First-principles data

When the reaction C6H4N3* + H* → benzotriazole at a full inhibitor layer of benzotriazole (bound by benzotriazole + NH2* → C6H4N3* + NH3; 3.4 per nm²) on amorphous Si3N4 with 4.3×10¹⁴ cm⁻² NH2 and 4.3×10¹⁴ cm⁻² NH (surface cell area 1.16 nm²) is calculated with transition-state theory on optB88-vdW//r2SCAN+rVV10 (remark: r2SCAN+rVV10 missed its lab check on layers' densities and losses; its edge-sharing tetrahedra may be unusually reactive; one patch of a glass that a learned potential made; the loss may only thin the layer; the products lie above the transition state; the saddle may be that of another motion; the slab has a lower form), the log10(r_net / s⁻¹) per site at 150 °C, competing reactions neglected is -27.7, the log10(r_net / s⁻¹) per site at 250 °C, competing reactions neglected is -19.0, the log10(r_net / s⁻¹) per site at 350 °C, competing reactions neglected is -13.2 and the log10(r_net / s⁻¹) per site at 450 °C, competing reactions neglected is -9.1.
We ran transition-state theory on rev-vdW-DF2//r2SCAN+rVV10 on the reaction [C5HF6O2]* + MoCl5 → Cl* + [C5HF6O2]MoCl4* at a full inhibitor layer of hexafluoroacetylacetone (enol) (bound by Hhfac → C5HO2F6* + ½ H2; 2.8 per nm²) on bare TiN(100) (1.78 nm² cell, gas at 10 Pa) (remark: not checked against measurements; from a constrained structure, not a true saddle; the adsorbed precursor is ionized, so this holds only at about one per cell; the final products' energy is unknown; with estimated vibrations) and found that its log10(r_net / s⁻¹) per site at 250 °C, competing reactions neglected is -33.2, its log10(r_net / s⁻¹) per site at 400 °C, competing reactions neglected is -26.3 and its log10(r_net / s⁻¹) per site at 550 °C, competing reactions neglected is -21.9.
We ran transition-state theory on rev-vdW-DF2//r2SCAN+rVV10 on the reaction [C4H9S]* + MoCl5 → Cl* + [C4H9S]MoCl4 at a full inhibitor layer of butanethiol (bound by BuSH + OH* → C4H9S* + H2O; 3.1 per nm²) on amorphous Ta2O5 surface bearing 4.7 OH groups per nm² (1.27 nm² surface unit cell, gas-phase pressure of 10 Pa) (remark: not checked against measurements; a higher saddle may lie on the way; from a constrained structure, not a true saddle; in the adsorbed product the ligand only bridges to the surface; one patch of a glass that a learned potential made; other bonds change too; the products lie above the transition state; the separated products may be too high; the slab has a lower form; with estimated vibrations) and found that its log10(r_net / s⁻¹) per site at 250 °C, competing reactions neglected is 4.1, its log10(r_net / s⁻¹) per site at 400 °C, competing reactions neglected is 4.1 and its log10(r_net / s⁻¹) per site at 550 °C, competing reactions neglected is 4.0.
When the reaction Mo(CO)6 → Mo(CO)5* + CO* at a full inhibitor layer of benzenethiol (bound by PhSH → C6H5* + S* + ½ H2; 2.0 per nm²) on clean (110) facet of W (1.48 nm² surface unit cell, gas-phase pressure of 10 Pa) is calculated with transition-state theory on optB88-vdW//r2SCAN+rVV10 (remark: not checked against measurements; with estimated vibrations), the log10(r_net / s⁻¹) per site at 150 °C, competing reactions neglected is -8.5, the log10(r_net / s⁻¹) per site at 250 °C, competing reactions neglected is -7.4 and the log10(r_net / s⁻¹) per site at 350 °C, competing reactions neglected is -6.6.
We ran transition-state theory on HSE06-D3(BJ)//r2SCAN+rVV10 on the reaction [C5H15N2Si]* + Ru(tmm)(CO)3 → [C5H15N2Si]Ru(tmm)(CO)2* + CO (Ru(tmm)(CO)3 = tricarbonyl(trimethylenemethane)ruthenium) at a full inhibitor layer of tris(dimethylamino)(methyl)silane (bound by SiMe(NMe2)3 + H* → SiC5H15N2* + C2H7N; 1.4 per nm²), less one molecule per cell, on amorphous SiO2 surface bearing 4.1 OH groups per nm² (1.45 nm² surface unit cell, gas-phase pressure of 10 Pa) (remark: not checked against measurements; an unconfirmed saddle; one patch of a glass that a learned potential made; the slab has a lower form; with estimated vibrations) and found that its log10(r_net / s⁻¹) per site at 150 °C, competing reactions neglected is -23.9, its log10(r_net / s⁻¹) per site at 250 °C, competing reactions neglected is -19.6 and its log10(r_net / s⁻¹) per site at 350 °C, competing reactions neglected is -16.6.
When the reaction C3H7Cl2OSi* + H* → C3H8Cl2OSi at a full inhibitor layer of trichloro(propyl)silane (bound by Si(nPr)Cl3 + H* → SiC3H7Cl2* + HCl; 2.7 per nm²) on amorphous Al2O3 surface bearing 7.2 OH groups per nm² (surface cell area 1.11 nm²) is calculated with transition-state theory on ωB97M-V//r2SCAN+rVV10 (remark: r2SCAN+rVV10 missed its lab check on layers' densities and losses; one patch of a glass that a learned potential made; the loss may only thin the layer; the slab has a lower form), the log10(r_net / s⁻¹) per site at 150 °C, competing reactions neglected is -2.4, the log10(r_net / s⁻¹) per site at 250 °C, competing reactions neglected is 1.6, the log10(r_net / s⁻¹) per site at 350 °C, competing reactions neglected is 4.2 and the log10(r_net / s⁻¹) per site at 450 °C, competing reactions neglected is 6.1.
When the reaction N-H* + SiH3Me → N-SiH2Me* + H2 (SiH3Me = methylsilane) on amorphous Si2N2O with 1.7 NH2, 3.4 OH and 3.4 NH per nm² (1.18 nm² cell, gas at 10 Pa) is calculated with transition-state theory on ωB97M-V//r2SCAN+rVV10 (remark: r2SCAN+rVV10 missed its lab check on sticking probabilities; its edge-sharing tetrahedra may be unusually reactive; one patch of a glass that a learned potential made; the slab has a lower form; with estimated vibrations), the log10(r_net / s⁻¹) per site at 150 °C, competing reactions neglected is -14.2, the log10(r_net / s⁻¹) per site at 250 °C, competing reactions neglected is -11.5, the log10(r_net / s⁻¹) per site at 350 °C, competing reactions neglected is -9.6 and the log10(r_net / s⁻¹) per site at 450 °C, competing reactions neglected is -8.2.
We ran transition-state theory on optB88-vdW//r2SCAN+rVV10 on the reaction RuO4 → RuO3* + O* at a full inhibitor layer of iodoethane (bound by EtI → C2H4* + I* + ½ H2; 2.5 per nm²) on bare Ru(0001) (1.57 nm² cell, gas at 10 Pa) (remark: not checked against measurements; from a constrained structure, not a true saddle; its electronic state is in doubt; the inhibitors move aside, over an unknown barrier; with estimated vibrations) and found that its log10(r_net / s⁻¹) per site at 150 °C, competing reactions neglected is 4.3, its log10(r_net / s⁻¹) per site at 250 °C, competing reactions neglected is 4.3 and its log10(r_net / s⁻¹) per site at 350 °C, competing reactions neglected is 4.2.
We ran transition-state theory on optB88-vdW//r2SCAN+rVV10 on the reaction [C2H3O2]* + Hf(NEtMe)4 → NEtMe* + [C2H3O2]Hf(NEtMe)3* (Hf(NEtMe)4 = tetrakis(ethylmethylamido)hafnium) at a full inhibitor layer of acetic acid (bound by AcOH → C2H3O2* + ½ H2; 6.7 per nm²), less one molecule per cell, on bare Cu(111) (1.48 nm² cell, gas at 10 Pa) (remark: not checked against measurements; a product has no bond to the surface, and might desorb; an unconfirmed saddle; with estimated vibrations) and found that its log10(r_net / s⁻¹) per site at 150 °C, competing reactions neglected is -12.0, its log10(r_net / s⁻¹) per site at 250 °C, competing reactions neglected is -10.5 and its log10(r_net / s⁻¹) per site at 350 °C, competing reactions neglected is -9.5.
When the reaction OH* + FC6H4NH2 → C6H5FN* + H2O on amorphous HfO2 surface bearing 6.7 OH groups per nm² (1.19 nm² surface unit cell, gas-phase pressure of 10 Pa) is calculated with transition-state theory on ωB97M-V//r2SCAN+rVV10 (remark: r2SCAN+rVV10 missed its lab check on sticking probabilities; a lower path may exist; one patch of a glass that a learned potential made), the log10(r_net / s⁻¹) per site at 150 °C, competing reactions neglected is -5.0, the log10(r_net / s⁻¹) per site at 250 °C, competing reactions neglected is -1.5, the log10(r_net / s⁻¹) per site at 350 °C, competing reactions neglected is -0.7 and the log10(r_net / s⁻¹) per site at 450 °C, competing reactions neglected is -0.2.
When the reaction Si-H* + Ru(C6H6)(chd) → Si-Ru(chd)(C6H6·H)* (Ru(C6H6)(chd) = (benzene)(1,3-cyclohexadiene)ruthenium) on Si(100)-2×1:H, with a single H on every dimer atom (1.18 nm² surface unit cell, gas-phase pressure of 10 Pa) is calculated with transition-state theory on HSE06-D3(BJ)//r2SCAN+rVV10 (remark: r2SCAN+rVV10 missed its lab check on sticking probabilities; a higher saddle may lie on the way; a lower path may exist; an unconfirmed saddle; the product can fall back, so it assumes a further step that takes 1 s), the log10(r_net / s⁻¹) per site at 150 °C, competing reactions neglected is -7.8, the log10(r_net / s⁻¹) per site at 250 °C, competing reactions neglected is -9.2, the log10(r_net / s⁻¹) per site at 350 °C, competing reactions neglected is -10.1 and the log10(r_net / s⁻¹) per site at 450 °C, competing reactions neglected is -10.8.
We ran transition-state theory on HSE06-D3(BJ)//r2SCAN+rVV10 on the reaction O-H* + Ti(NMe2)4 → O-Ti(NMe2)3* + HNMe2 (Ti(NMe2)4 = tetrakis(dimethylamido)titanium) at a full inhibitor layer of bis(dimethylamino)dimethylsilane (bound by SiMe2(NMe2)2 + H* → SiC4H12N* + C2H7N; 2.0 per nm²) on amorphous TiO2 surface bearing 4.1 OH groups per nm² (1.46 nm² surface unit cell, gas-phase pressure of 10 Pa) (remark: not checked against measurements; one patch of a glass that a learned potential made; with estimated vibrations) and found that its log10(r_net / s⁻¹) per site at 150 °C, competing reactions neglected is -2.8, its log10(r_net / s⁻¹) per site at 250 °C, competing reactions neglected is -3.4 and its log10(r_net / s⁻¹) per site at 350 °C, competing reactions neglected is -3.8.
When the reaction MoO2Cl2 → MoO2Cl* + Cl* at a full inhibitor layer of bis(dimethylamino)dimethylsilane (bound by SiMe2(NMe2)2 → SiC6H17N2* + ½ H2; 2.0 per nm²) on bare Mo(110) (1.54 nm² cell, gas at 10 Pa) is calculated with transition-state theory on optB88-vdW//r2SCAN+rVV10 (remark: not checked against measurements; from a constrained structure, not a true saddle; the adsorbed precursor is ionized, so this holds only at about one per cell; the inhibitors move aside, over an unknown barrier; the top may be a constrained point on the way into the layer; with estimated vibrations), the log10(r_net / s⁻¹) per site at 250 °C, competing reactions neglected is 4.2, the log10(r_net / s⁻¹) per site at 400 °C, competing reactions neglected is 4.2 and the log10(r_net / s⁻¹) per site at 550 °C, competing reactions neglected is 4.1.